DFT results

DD-RSH-CAM run on magnesium zinc selenide MgZnSe2 in P-4m2, no. 115, Cl atom occupying a Se lattice site, ordered phase of the alloy (remark: a charge may not be stable; a further charge may be stable; this method missed its lab check) finished: highest stable charge = 1 e, lowest stable charge = -1 e